First-principles data

| crystal | space group | theory | result |
|---|---|---|---|
| ScRu3C | Pm-3m | DFT (r2SCAN) | shear modulus 151 GPa; Young's modulus 379 GPa; Poisson ratio 0.25; density 8.96 g/cm³; hydrostatic bulk modulus 253 GPa; universal anisotropy index 0.18 |
| HgNpSnBr₆ | P312, No. 149 | hybrid DFT (HSE06) | calculated band gap 1.0 eV |
| ZrNi₁₅Ge₄ | P4/mmm, No. 123 | DFT (r2SCAN) | interband ε2 (3 eV) 13; interband ε2 (5 eV) 8.6 |
| Cs₂KSnBr₆ | I4/m, No. 87 | r2SCAN+rVV10 | energy above hull 67 meV/atom; cohesive energy 3.01 eV/atom; density 3.90 g/cm³; formation energy with spin-orbit coupling -1.526 eV/atom |
| Ba₂PtZn₃Ge₄ | P-4m2, No. 115 | DFT (r2SCAN) | field gradient Vzz (Ba) 1.86 ×10²¹ V/m²; field gradient's asymmetry (Ba) 0.89; quadrupole coupling size (Ba) 10.6 MHz; highest NQR line (Ba) 5.96 MHz |
| Ni₉CuSn₂ | P4/mmm, No. 123 | DFT (r2SCAN) | electrons per atom (filled shells, Sn 5p) 3.0; band centre from the Fermi level (filled shells, Sn 5p) -4.57 eV |
| BaMgH₄ | Cmcm, No. 63 | GW (G0W0@r2SCAN) | calculated band gap 4.3 eV |
| Ca₃In₂As₄ | Pnnm, No. 58 | r2SCAN+rVV10 | electron mass (along c) 0.11 m_e; electron mass (along a) 0.12 m_e; electron mass (along b) 0.15 m_e |
| Ag₇Al₃ | Pm, No. 6 | DFT (r2SCAN) | volume 17 Å³ per atom |
| TlHg₂PdF₈ | P-1, No. 2 | DFT (r2SCAN) | hole mass (at 14° from [101]) 1.6 m_e; hole mass (at 14° from [10−1]) 2.0 m_e; hole mass (at 3° from the normal to the ac plane) 11 m_e |
| Li₃Mn₃RhS₈ | R-3m, No. 166 | hybrid DFT (HSE06) | calculated band gap 0.0 eV |
| BaSrPd₄Si₂ | P-6m2, No. 187 | DFT (r2SCAN) | field gradient Vzz (Ba) -19.6 ×10²¹ V/m²; field gradient's asymmetry (Ba) 0.00; quadrupole coupling size (Ba) 112 MHz; highest NQR line (Ba) 56.0 MHz; field gradient Vzz (Sr) -7.31 ×10²¹ V/m²; field gradient's asymmetry (Sr) 0.00 |